fluorite-type PtAl2, neutral O_i, 24-atom cell by DFT (PBE) => DOS within ~0.4 eV of E_F 0.358 states/eV per atom
LuFeNiB2C (I-4m2, tetragonal) by DFT-LDA (remark: doubtful) => DOS within ~0.4 eV of E_F 0.635 states/eV per atom, degree of spin polarisation around E_F -26.17 %
CdFeO2 (R-3m, rhombohedral), neutral V_O, 28-atom cell by DFT (PBEsol) => DOS within ~0.4 eV of E_F 0.495 states/eV per atom, degree of spin polarisation around E_F -92.00 %, M_tot per cell 28.01 Bohr magnetons, highest spin magnetic moment among all atomic sites 3.774 Bohr magnetons
Hf4C3N (R-3m, rhombohedral) by optB88-vdW => DOS within ~0.4 eV of E_F 0.145 states/eV per atom
Y3TiO6 (P-62m, hexagonal), P_O (next to 2 Ti), 5.56% P by DFT (PBEsol) => DOS within ~0.4 eV of E_F 0.394 states/eV per atom, degree of spin polarisation around E_F 35.95 %, M_tot per cell 1.626 Bohr magnetons, highest spin magnetic moment among all atomic sites 0.357 Bohr magnetons
ordered Be5Hf0.5Zr0.5 (P6/mmm, hexagonal), neutral V_Be (site 3 of 3), 36-atom cell by r2SCAN+SOC => DOS within ~0.4 eV of E_F 0.273 states/eV per atom
breithauptite (NiSb) (P63/mmc), Ge substituting for Sb, 1 in 16 by r2SCAN+SOC => DOS within ~0.4 eV of E_F 0.475 states/eV per atom
BaHg (Pm-3m, cubic), neutral V_Ba, 32-atom cell by DFT (PBEsol) => DOS within ~0.4 eV of E_F 0.733 states/eV per atom
ordered Hf0.5Ti0.5Si2 (P2/c, monoclinic) by DFT (PBEsol) => DOS within ~0.4 eV of E_F 0.325 states/eV per atom
PtCoO2 (R-3m, rhombohedral), Cu_Co, 14.3% Cu by DFT-LDA => DOS within ~0.4 eV of E_F 0.465 states/eV per atom, degree of spin polarisation around E_F -9.79 %, M_tot per cell 1.599 Bohr magnetons, highest spin magnetic moment among all atomic sites 0.557 Bohr magnetons
Pt6GaSn (P4/mmm, tetragonal) by DFT (PBE) => DOS within ~0.4 eV of E_F 0.451 states/eV per atom
RbAgF3 (Pm-3m, cubic) by r2SCAN+SOC => DOS within ~0.4 eV of E_F 0.281 states/eV per atom
Li4La2TlIn (R-3m, rhombohedral), Zn_Tl, 1 in 4 by DFT (PBEsol) => DOS within ~0.4 eV of E_F 0.444 states/eV per atom
ordered Hf0.5Ti0.5N (P-6m2, hexagonal), W_Ti, 1 in 9 by DFT (PBEsol) => DOS within ~0.4 eV of E_F 0.300 states/eV per atom
WTaN2 (P-6m2) by rev-vdW-DF2 => DOS within ~0.4 eV of E_F 0.391 states/eV per atom
ThFe2 (Fd-3m, cubic), Hf_Th, 25% Hf by DFT-LDA => DOS within ~0.4 eV of E_F 1.357 states/eV per atom, degree of spin polarisation around E_F -44.12 %, M_tot per cell 12.21 Bohr magnetons, highest spin magnetic moment among all atomic sites 1.753 Bohr magnetons
Ag3Zn3Sn2 (Pm), under -0.5% of biaxial strain in the (010) plane (on the ordered crystal's own axes) by WC => DOS within ~0.4 eV of E_F 0.295 states/eV per atom
TiTaSi4 (C2, monoclinic), Sc_Ti, 1 in 5 by r2SCAN+SOC => DOS within ~0.4 eV of E_F 0.354 states/eV per atom
NbWSe2Te2 (P-6m2, hexagonal) by DFT-LDA (remark: doubtful) => DOS within ~0.4 eV of E_F 0.510 states/eV per atom
PdSe (P4_2/m, tetragonal) by DFT (PBE) (remark: doubtful: the average over energy may be far from the value at the Fermi level itself, and can even change the other way) => DOS within ~0.4 eV of E_F 0.215 states/eV per atom
TaNbW2Se6S2 (Pm) by PBE+D3(BJ) => DOS within ~0.4 eV of E_F 0.371 states/eV per atom, mixing enthalpy with respect to Pmm2 TaNbW2Se8 and Pmm2 TaNbW2S8 0.729 meV atom⁻¹
TiMoS3Se (P3m1, trigonal), neutral Se_S (site 1 of 6), 36-atom cell by DFT (PBE) => DOS within ~0.4 eV of E_F 0.271 states/eV per atom
Zr3Ru2WSi3 (Amm2, orthorhombic) by DFT (PBEsol) => DOS within ~0.4 eV of E_F 0.396 states/eV per atom
GeSi3C3Sn (Pmm2, orthorhombic), neutral V_Sn, 32-atom cell by PBE+D3(BJ) => DOS within ~0.4 eV of E_F 0.152 states/eV per atom
HfTiSi2 (Pmn21) by DFT (PBE) => DOS within ~0.4 eV of E_F 0.358 states/eV per atom
VN (P6_3/mmc, hexagonal) by DFT-LDA => DOS within ~0.4 eV of E_F 0.414 states/eV per atom
LiRh2Si2 (P4/mbm, tetragonal), neutral V_Si, 30-atom cell by DFT-LDA => DOS within ~0.4 eV of E_F 0.259 states/eV per atom
HfTiSSe3 (P3m1, trigonal), Sb_Se (site 3 of 3), 1 in 12 by r2SCAN+rVV10 => DOS within ~0.4 eV of E_F 0.248 states/eV per atom
VReS4 (P-6m2, hexagonal), Sb_S (next to 3 Re), 25% Sb by DFT (PBE) => DOS within ~0.4 eV of E_F 0.401 states/eV per atom, degree of spin polarisation around E_F -19.55 %, M_tot per cell 0.530 Bohr magnetons, highest spin magnetic moment among all atomic sites 0.626 Bohr magnetons
D03-ordered Fe3Al, Cd_Al, 1 in 8 by DFT (PBE) => DOS within ~0.4 eV of E_F 0.955 states/eV per atom, degree of spin polarisation around E_F -40.36 %, M_tot per cell 49.11 Bohr magnetons, highest spin magnetic moment among all atomic sites 2.409 Bohr magnetons
C15 ZrMo2 by DFT (PBEsol) => DOS within ~0.4 eV of E_F 0.620 states/eV per atom
ScZrGa2Ge2 (Amm2, orthorhombic) by DFT (PBEsol) => DOS within ~0.4 eV of E_F 0.418 states/eV per atom